Te substituting for As in Ga4P2AsSb (P2221) (1 in 4) was studied in optB88-vdW (remark: doubtful: it includes the strain energy of another functional's geometry), where its substitutional energy equals 0.82 eV.
Within DFT-PBEsol, C substituting for Ge (site 2 of 2) in SnGe2Si5 (Pmm2) (1 in 8) is found to have a substitutional energy of 1.66 eV.
Within r2SCAN+D3(BJ)-ATM, the point defect La_{Sc} in Sc₃MoO₆ (R3̄, No. 148) (substituted fraction x = 1/12) (remark: doubtful: it includes the strain energy of another functional's geometry) is found to have a substitutional energy of 1.06 eV.
The point defect O_{B} in SrRh₂B₂ (Fddd, No. 70) (substituted fraction x = 1/12) was studied in DFT-PBEsol, where its substitutional energy equals -0.36 eV.
Within SOGGA11, the point defect Ga_{Hg} (site 1 of 2) in BeHg₆Te₇ (R3, No. 146) (substituted fraction x = 1/12) (remark: doubtful: it includes the strain energy of another functional's geometry) is found to have a substitutional energy of 0.47 eV.
Within DFT-HSE06, the point defect Zn_{Al} (next to 8 Al and 4 Mg) in MgAl₂ (Fddd, No. 70) (substituted fraction x = 1/16) (remark: doubtful: it includes the strain energy of another functional's geometry) is found to have a substitutional energy of -0.02 eV.
Within DFT-HSE06, the point defect Co_{Mg} in CaTi2O4-type MgAl₂O₄ (substituted fraction x = 1/6) is found to have a substitutional energy of 2.71 eV.
Cd substituting for Zr in Co2ZrSi2 (I4/mmm) (1 in 5) was studied in MACE-MPA-0 (machine-learned potential), where its substitutional energy equals 3.42 eV.
Within DFT-r2SCAN, the point defect Si_{Sb} (5-fold site) in USb₂ (P4/nmm, No. 129) (substituted fraction x = 1/16) (remark: doubtful: it includes the strain energy of another functional's geometry) is found to have a substitutional energy of 0.19 eV.
Within DFT-HSE06, the point defect Pb_{Sr} in Sr₂CuO₃ (Immm, No. 71) (substituted fraction x = 1/10) (remark: doubtful: it includes the strain energy of another functional's geometry) is found to have a substitutional energy of 4.11 eV.
The point defect Au_{Ni} in CaNi₂Cu₄ (I4/mmm, No. 139) (substituted fraction x = 1/8) was studied in DFT-PBEsol, where its substitutional energy equals -0.47 eV.
Within SevenNet-0 (machine-learned potential), the point defect Al_{Si} (4-fold site) in CoPdGe₂Si₂ (R3m, No. 160) (substituted fraction x = 1/8) is found to have a substitutional energy of -0.43 eV.
Within DFT-r2SCAN, the point defect Pb_{Cu} in MgCu₂SiS₄ (Pmn2₁, No. 31) (substituted fraction x = 1/8) is found to have a substitutional energy of 2.54 eV.
Within PET-OMAD-S (machine-learned potential), the point defect In_{Sn} in YRh₂Sn (I4/mmm, No. 139) (substituted fraction x = 1/8) is found to have a substitutional energy of 0.20 eV.
The point defect Mn_{Fe} in RbFe₂Te₃ (C222₁, No. 20) (substituted fraction x = 1/8) was studied in DFT-PBEsol, where its substitutional energy equals -0.38 eV.
Within rev-vdW-DF2, As substituting for Pd (4-fold site) in Pd2Si (P31m) (1 in 18) (remark: doubtful: it includes the strain energy of another functional's geometry) is found to have a substitutional energy of 3.05 eV.
Within DFT (LDA), the point defect Ge_{P} in AlB₄N₃P₂ (Imm2, No. 44) (substituted fraction x = 1/10) (remark: doubtful: it includes the strain energy of another functional's geometry) is found to have a substitutional energy of 3.24 eV.
Within DFT-r2SCAN, the point defect Al_{Si} (site 1 of 4) in WMoSi₄C₆ (P3m1, No. 156) (substituted fraction x = 1/16) is found to have a substitutional energy of 0.34 eV.
The point defect C_{Se} (site 1 of 4) in 4H(a)-TaSe₂ (substituted fraction x = 1/32) was studied in rVV10 (remark: doubtful: the cells may differ in a second way, such as a distortion that only some of them made, so their differences needn't come from the stated change), where its substitutional energy equals 2.11 eV.
Within DFT (LDA), the point defect As_{S} (site 1 of 4) in In₃GaSe₂S₂ (Pm, No. 6) (substituted fraction x = 1/8) (remark: doubtful: it includes the strain energy of another functional's geometry) is found to have a substitutional energy of 1.73 eV.
Within DFT-PBEsol, the point defect Mo_{W} in Ta₃W₂ (I4/mmm, No. 139) (substituted fraction x = 1/10) is found to have a substitutional energy of -0.20 eV.
Within PET-MAD-S 1.6 (machine-learned potential), Sn substituting for Al (7-fold site) in SrCu2Al3 (Cmcm) (1 in 12) is found to have a substitutional energy of 0.31 eV.
Within DFT-PBEsol, the point defect Zr_{Nb} in Nb₄NiAs (P4/mcc, No. 124) (substituted fraction x = 1/16) is found to have a substitutional energy of -0.33 eV.
The point defect Sr_{Y} (15-fold site) in Y₅Sn₃ (P6₃/mcm, No. 193) (substituted fraction x = 1/20) was studied in DFT-PBEsol, where its substitutional energy equals 0.69 eV.